DFT results

At the PBEsol level, monoclinic YSc2In2N5 in No. 12 shows a directional harmonic mean hole mass ⟨1/mh*⟩⁻¹ of 0.657 m_e, a G_VRH of 109.0 GPa, a Young's modulus (Voigt–Reuss–Hill average) of 273.5 GPa, a Poisson's ratio (Voigt–Reuss–Hill average) of 0.254 and a polycrystalline P-wave velocity of 7.168 km s⁻¹.